Calculated properties

hexagonal Ti₄SnSiC₂ (No. 187) was studied in vdW-DF-cx, where its mean density of states in a window of roughly ±0.2 eV centred on E_F equals 0.407 states/eV per atom.